First-principles data

ilmenite-type NbLiO3 (R-3)
functional: r²SCAN
rms thermal displacement of Li atoms parallel to c at 298 K: 0.139 Å
rms thermal displacement of Li atoms normal to the c axis at 298 K: 0.156 Å
rms thermal displacement of Nb atoms parallel to c at 298 K: 0.079 Å
rms thermal displacement of Nb atoms normal to the c axis at 298 K: 0.072 Å
rms thermal displacement of O atoms parallel to c at 298 K: 0.091 Å
rms thermal displacement of O atoms normal to the c axis at 298 K: 0.086 Å

RhAlF6 (R-3), T = 300 K
functional: r²SCAN
frequency below which phonons contribute 50% of κ_L: 82 1/cm
frequency below which phonons contribute 90% of κ_L: 223 1/cm

MoPt2-type Pt2V (Immm), T = 300 K
functional: r²SCAN
remark: metallic, and in good metals electrons carry most of the heat; the lattice part leaves out scattering by electrons, so may be too high
electronic thermal conductivity at 300 K from the Wiedemann–Franz law (PBEsol): 55 W/(m K)
phonon thermal conductivity along the a axis: 14 W/(m K)
b-direction phonon thermal conductivity k_ph: 7.5 W/(m K)
lattice thermal conductivity κ_l in the c direction: 6.1 W/(m K)

CrPS4 (C2/m), T = 300 K
functional: r2SCAN+rVV10
median mean free path of heat-carrying phonons: 80 nm
v_median of heat-carrying phonons: 3.0 km s⁻¹
median relaxation time of heat-carrying phonons: 26 ps